Calculated properties

F-covered Mo(110) (3.6 F atoms per nm² on the terrace), etch step *MoO2 + *F → MoO2F(g) (the Mo is an adatom, and takes F from the terrace), simulation cell with a 1.12 nm² cross-section parallel to the surface | rev-vdW-DF2//r²SCAN+rVV10 (remark: not checked against measurements) | reaction energy (to the adsorbed products, before desorption): 0.77 eV | reaction energy (to the adsorbed product in its lowest form found): 0.12 eV
an adlayer of CH3 on Ir(211), 1.09 nm² cell | optB88-vdW//rev-vdW-DF2 | mean adsorption energy per adsorbate (negative if bound) (0.9 per nm²): -2.60 eV | mean adsorption energy per adsorbate (negative if bound) (3.7 per nm²): -2.52 eV | mean adsorption energy per adsorbate (negative if bound) (5.5 per nm²): -2.37 eV | mean adsorption energy per adsorbate (negative if bound) (6.4 per nm²): -2.33 eV | mean adsorption energy per adsorbate (negative if bound) (8.2 per nm²): -2.24 eV | mean adsorption energy per adsorbate (negative if bound) (9.1 per nm²): -2.16 eV
amorphous InGaZnO4 (cooled at 3 K/ps), In atom (with a share of the trapped electrons; neighbours O at 2.13, 2.15, 2.18 and 2.53 Å; nearest metal In at 2.82 Å; 3.31 Å from the defect) at interstitial H (charge -1; as a hydroxyl; nearest metals In at 2.3 Å, Ga at 2.5 Å, In at 2.5 Å, Ga at 2.8 Å and Zn at 3.0 Å) | r²SCAN ΔSCF (remark: not checked against measurements; a learned potential made the glass; metals trap two of the electrons, and in HSE06 such forms are almost never as stable as charge +1; without the cell's charged background, about 0.2 eV higher per unit of positive charge) | core-level In 3d binding-energy shift (relative to its element's mean in the defect-free film): -0.55 eV
α-AlF3 (01-12) surface with one additional AlF3 unit on it, ligand transfer F* + NbCl5 → Cl* + NbFCl4, which hands Cl to the added Al atom (originally bonded to 5 F), simulation cell with a 1.92 nm² cross-section parallel to the surface | transition-state theory on HSE06-D3(BJ)//r²SCAN+rVV10 (remark: r2SCAN+rVV10 missed its lab check on barriers; a higher saddle may lie on the way; a lower path may exist; the barrier may be largely the molecule's release from another site; the products lie above the transition state) | log10 of the rate constant of crossing the barrier in s⁻¹ (from the adsorbed state, 150 °C): -5.7 | log10 of the rate constant of crossing the barrier in s⁻¹ (from the adsorbed state, 250 °C): -2.1 | log10 of the rate constant of crossing the barrier in s⁻¹ (from the adsorbed state, 350 °C): 0.3
bare monoclinic ZrO2(-111), Si atom (bonded to N and 3 C) of intact adsorbed SiMe3(NMe2), coverage 0.75 per nm² | r²SCAN ΔSCF on r²SCAN+rVV10 geometries (remark: not checked against measurements) | core-level Si 2p3/2 binding-energy shift (relative to Si bonded to N and 3 C in gaseous SiMe3(NMe2)): 0.26 eV | initial-state part of the Si 2p3/2 shift (relative to Si bonded to N and 3 C in gaseous SiMe3(NMe2)): 1.31 eV | final-state (screening) part of the Si 2p3/2 shift (relative to Si bonded to N and 3 C in gaseous SiMe3(NMe2)): -1.05 eV
gaseous TaCl3Br, name: bromotrichlorotantalum | B2GP-PLYP-D3(BJ)//ωB97X-D3(BJ) (remark: not checked against measurements) | vertical ionization energy: 7.32 eV | adiabatic ionization energy: 6.94 eV | vertical electron affinity: 1.52 eV
free pair of neutral ruthenium and bismuth atoms, most stable electronic state found, E = 0 for the dissociated atoms | scalar-relativistic r²SCAN (remark: not checked against measurements) | interaction energy (0.9 Å apart): 489.6 eV | interaction energy (1 Å apart): 311.8 eV | interaction energy (1.1 Å apart): 203.0 eV
Zn atom dissolved interstitially in amorphous Ti42C17N41, inserted into the largest voids, then relaxed, average over sites | PBEsol on r²SCAN geometries (remark: the same calculation in r2SCAN missed its lab check; a learned potential made the glass; single hops understate the barrier to diffusion) | barrier of the easiest single hop: 0.80 eV | solution energy at the easiest hop's saddle (against bulk Zn): 1.09 eV
layer of Pt adatoms on Si-terminated PtSi (011) (axes b < a < c), 1.58 nm² of surface per periodic cell | rev-vdW-DF2 (remark: the surface itself rearranges; at best metastable in rev-vdW-DF2; may be far too high, as forms that rebuild the surface were set aside) | work function (12.7 per nm²): 5.60 eV | mean Bader charge per adsorbate (12.7 per nm²): -0.56 e
α-quartz SiO2 (P3221), N on O's site next to P on Si's site, charge -1, spin 1/2, about C1 symmetry, nucleus: Si with 4 O at 1.61 to 1.62 Å, 3.03 Å from the atom with the most spin | DD-PBE0 on HSE06 geometries (remark: this charge is never the stable one; the isotropic part lacks core polarization) | isotropic ²⁹Si hyperfine coupling a: -22.4 MHz | axial ²⁹Si hyperfine coupling b (A∥ = a + 2b): -1.17 MHz
Al(N(CH3)2)Cl(ads) on IrAl(110) (Al/Ir-terminated) | RPBE//rev-vdW-DF2 (remark: the same calculation in rev-vdW-DF2 missed its lab check) | formation energy (against Al(s), CH4(g), NH3(g), HCl(g) and H2(g)): -0.64 eV
one Pt atom on free-standing monolayer 1T-PtS2 with one S vacancy in the upper face, where it lands from above, in a periodic sheet of 47 atoms | HSE06+rVV10 on r²SCAN+rVV10 geometries | highest filled level relative to the vacuum (on the atom's side): -6.97 eV | lowest empty level relative to the vacuum (on the atom's side): -4.27 eV